Calculated properties

The (101̄0) surface plane of Ir3 Mg2 Sb1 [P3̄m1] (11.5 Å thin film) was studied in r2SCAN meta-GGA, where its calculated energy band gap equals 0.00 eV.
The (110) surface plane of In1 Li2 Ni1 [F4̄3m] (10.8 Å thin film) was studied in r2SCAN meta-GGA, where its calculated energy band gap equals 0.00 eV.
Within HSE06 hybrid DFT, Al2 As1 Ga1 In3 P5 [Cm] is found to have a calculated energy band gap of 2.09 eV.
Within HSE12s, Ge4 S5 Se7 Sn4 [P1] (remark: doubtful: the cells may differ in a second way, such as a distortion that only some of them made, so their differences needn't come from the stated change) is found to have a calculated energy band gap of 1.87 eV.
Within DFT-LDA, the (001) surface plane of Mn1 O5 Se2 [C2/c] (7.6 Å thin film) is found to have a calculated energy band gap of 1.56 eV.
Cs2 Sn1 Te4 Zn1 [I4̄2m] was studied in GAM, where its calculated energy band gap equals 1.02 eV.
The (110) surface plane of Ag1 Pd1 Zn2 [Fm3̄m] (4.3 Å thin film) was studied in HISS, where its calculated energy band gap equals 0.00 eV.
The (101̄0) surface plane of Cu1 Y1 Zn1 [P6̄2m] (12.2 Å thin film) was studied in HSE06 hybrid DFT, where its calculated energy band gap equals 0.00 eV.